Within DFT-r2SCAN, Cu₂Mg₃Y₂ in C2/m is found to have an elastic constant (C44) of 46.1 GPa, an elastic constant (C55) of 27.2 GPa, an elastic constant (C66) of 27.6 GPa, an elastic constant (C15) of 6.2 GPa, an elastic constant (C25) of 0.0 GPa and an elastic constant (C35) of -0.1 GPa.
C₁₄H₂₈N₂O₁₂Zn in P1̄ was studied in r2SCAN+rVV10, where its elastic constant (C11) equals 27.6 GPa, its elastic constant (C12) equals 8.5 GPa, its elastic constant (C13) equals 13.2 GPa, its elastic constant (C22) equals 35.7 GPa, its elastic constant (C23) equals 30.3 GPa and its elastic constant (C33) equals 64.2 GPa.
Within DFT-r2SCAN, Cu₅Ni₅Ca₂ in Pmmm is found to have an elastic constant (C11) of 254 GPa, an elastic constant (C12) of 87.2 GPa, an elastic constant (C13) of 77.4 GPa, an elastic constant (C22) of 196 GPa, an elastic constant (C23) of 81.3 GPa and an elastic constant (C33) of 189 GPa.
Ru₄MnZr₃ in P4/mmm was studied in DFT-r2SCAN, where its elastic constant (C11) equals 339 GPa, its elastic constant (C12) equals 117 GPa, its elastic constant (C13) equals 108 GPa, its elastic constant (C33) equals 344 GPa, its elastic constant (C44) equals 70.9 GPa and its elastic constant (C66) equals 81.7 GPa.
BiSnCa₂N in P4/mmm was studied in DFT-r2SCAN, where its elastic constant (C11) equals 104 GPa, its elastic constant (C12) equals 39.1 GPa, its elastic constant (C13) equals 40.2 GPa, its elastic constant (C33) equals 109 GPa, its elastic constant (C44) equals 31.2 GPa and its elastic constant (C66) equals 41.6 GPa.
Within DFT-r2SCAN, Zn₃(HPO₄)(SeO₃)₂·H₂O in P1̄ is found to have an elastic constant (C44) of 25.5 GPa, an elastic constant (C55) of 25.9 GPa, an elastic constant (C66) of 32.0 GPa, an elastic constant (C14) of -1.5 GPa, an elastic constant (C15) of -2.5 GPa and an elastic constant (C16) of 2.2 GPa.
Within DFT-r2SCAN, Al₂Pd₄Sr₃ in C2/m is found to have an elastic constant (C44) of 29.2 GPa, an elastic constant (C55) of 19.9 GPa, an elastic constant (C66) of 21.7 GPa, an elastic constant (C15) of -2.8 GPa, an elastic constant (C25) of 1.3 GPa and an elastic constant (C35) of 2.2 GPa.
Within DFT-r2SCAN, GaMgBa in P4/nmm is found to have an elastic constant (C11) of 59.9 GPa, an elastic constant (C12) of 10.7 GPa, an elastic constant (C13) of 18.1 GPa, an elastic constant (C33) of 33.2 GPa, an elastic constant (C44) of 15.9 GPa and an elastic constant (C66) of 21.5 GPa.
ZnAgPd₆ in C2/m was studied in DFT-r2SCAN, where its elastic constant (C11) equals 228 GPa, its elastic constant (C12) equals 146 GPa, its elastic constant (C13) equals 118 GPa, its elastic constant (C22) equals 200 GPa, its elastic constant (C23) equals 152 GPa and its elastic constant (C33) equals 227 GPa.
Zn₃PtRh₂Y₃ in P6̄2m was studied in DFT-r2SCAN, where its elastic constant (C11) equals 147 GPa, its elastic constant (C12) equals 79.2 GPa, its elastic constant (C13) equals 97.6 GPa, its elastic constant (C33) equals 137 GPa and its elastic constant (C44) equals 45.1 GPa.
Within DFT-r2SCAN, ErIrSi in Pnma is found to have an elastic constant (C44) of 114 GPa, an elastic constant (C55) of 93.9 GPa and an elastic constant (C66) of 96.9 GPa.
Within DFT-r2SCAN, CoMn₂B₂ in P4/mbm is found to have an elastic constant (C11) of 417 GPa, an elastic constant (C12) of 94.0 GPa, an elastic constant (C13) of 153 GPa, an elastic constant (C33) of 350 GPa, an elastic constant (C44) of 202 GPa and an elastic constant (C66) of 160 GPa.
Within r2SCAN+U, CaMnO2 in Pmmn is found to have an elastic constant (C11) of 252 GPa, an elastic constant (C12) of 81.4 GPa, an elastic constant (C13) of 84.3 GPa, an elastic constant (C22) of 227 GPa, an elastic constant (C23) of 80.5 GPa and an elastic constant (C33) of 249 GPa.
Within DFT-r2SCAN, Ni₅Sb₂ in C2/m is found to have an elastic constant (C44) of 67.9 GPa, an elastic constant (C55) of 55.5 GPa, an elastic constant (C66) of 67.7 GPa, an elastic constant (C15) of -5.6 GPa, an elastic constant (C25) of -5.5 GPa and an elastic constant (C35) of 14.1 GPa.
BiZn2SbO6 in R3 was studied in DFT-r2SCAN, where its elastic constant (C15) equals 18.3 GPa.
Within r2SCAN+rVV10, Y6BiSb3As2 in C2/m is found to have an elastic constant (C44) of 71.2 GPa, an elastic constant (C55) of 37.7 GPa, an elastic constant (C66) of 34.2 GPa, an elastic constant (C15) of 17.1 GPa, an elastic constant (C25) of -9.1 GPa and an elastic constant (C35) of -7.9 GPa.
Sr3Cu2O4Cl2 in I4/mmm was studied in DFT-r2SCAN, where its elastic constant (C11) equals 186 GPa, its elastic constant (C12) equals 86.8 GPa, its elastic constant (C13) equals 33.9 GPa, its elastic constant (C33) equals 67.2 GPa, its elastic constant (C44) equals 37.2 GPa and its elastic constant (C66) equals 84.8 GPa.
Ag2Sc2GeO6 in C2/m was studied in DFT-r2SCAN, where its elastic constant (C11) equals 229 GPa, its elastic constant (C12) equals 70.7 GPa, its elastic constant (C13) equals 43.6 GPa, its elastic constant (C22) equals 227 GPa, its elastic constant (C23) equals 44.8 GPa and its elastic constant (C33) equals 237 GPa.
Within DFT-r2SCAN, Bi₂S₃O₁₂ in C2/c is found to have an elastic constant (C46) of -2.2 GPa.
HgCu₂GeTe₃S in Cm was studied in r2SCAN+rVV10, where its elastic constant (C46) equals -1.0 GPa.
V2NiAl in P4/mmm was studied in DFT-r2SCAN (remark: elastically unstable), where its elastic constant (C11) equals 164 GPa, its elastic constant (C12) equals 188 GPa, its elastic constant (C13) equals 101 GPa, its elastic constant (C33) equals 239 GPa, its elastic constant (C44) equals 110 GPa and its elastic constant (C66) equals 104 GPa.
Within r2SCAN+rVV10, C₁₆H₁₁Cl₄CsO₆ in P1̄ is found to have an elastic constant (C11) of 22.3 GPa, an elastic constant (C12) of 10.2 GPa, an elastic constant (C13) of 10.2 GPa, an elastic constant (C22) of 25.2 GPa, an elastic constant (C23) of 9.2 GPa and an elastic constant (C33) of 14.6 GPa.
Within DFT-r2SCAN, Mg2Cu2In in C2/m is found to have an elastic constant (C46) of -12.3 GPa.
Within DFT-r2SCAN, Cr₃TlSe₅ in C2/m is found to have an elastic constant (C46) of -1.7 GPa.
Within DFT-r2SCAN, NaZnSiO₄H in P2₁2₁2₁ is found to have an elastic constant (C44) of 32.4 GPa, an elastic constant (C55) of 35.7 GPa and an elastic constant (C66) of 26.6 GPa.
W5Si3-type Cr₅Si₃ was studied in DFT-r2SCAN, where its elastic constant (C11) equals 322 GPa, its elastic constant (C12) equals 72.2 GPa, its elastic constant (C13) equals 38.3 GPa, its elastic constant (C33) equals 315 GPa, its elastic constant (C44) equals 115 GPa and its elastic constant (C66) equals 123 GPa.
CuSrF₄ in Cmc2₁ was studied in DFT-r2SCAN, where its elastic constant (C44) equals 21.9 GPa, its elastic constant (C55) equals 36.1 GPa and its elastic constant (C66) equals 29.6 GPa.
Within DFT-r2SCAN, Al₂CuPdLa in P4/nmm is found to have an elastic constant (C11) of 142 GPa, an elastic constant (C12) of 51.0 GPa, an elastic constant (C13) of 82.8 GPa, an elastic constant (C33) of 113 GPa, an elastic constant (C44) of 48.9 GPa and an elastic constant (C66) of 21.4 GPa.
Zn₃Rh₂Ni₂ in C2/m was studied in DFT-r2SCAN, where its elastic constant (C46) equals 12.4 GPa.
TiMg₄N₄ in P1̄ was studied in DFT-r2SCAN, where its elastic constant (C11) equals 254 GPa, its elastic constant (C12) equals 60.3 GPa, its elastic constant (C13) equals 82.8 GPa, its elastic constant (C22) equals 266 GPa, its elastic constant (C23) equals 64.9 GPa and its elastic constant (C33) equals 255 GPa.
Within DFT-r2SCAN, ZrCuGeP in P4/nmm is found to have an elastic constant (C11) of 270 GPa, an elastic constant (C12) of 77.2 GPa, an elastic constant (C13) of 84.3 GPa, an elastic constant (C33) of 216 GPa, an elastic constant (C44) of 86.8 GPa and an elastic constant (C66) of 109 GPa.
Ba₃AsS in P2₁/m was studied in r2SCAN+rVV10, where its elastic constant (C11) equals 49.9 GPa, its elastic constant (C12) equals 24.8 GPa, its elastic constant (C13) equals 17.5 GPa, its elastic constant (C22) equals 64.5 GPa, its elastic constant (C23) equals 12.8 GPa and its elastic constant (C33) equals 52.8 GPa.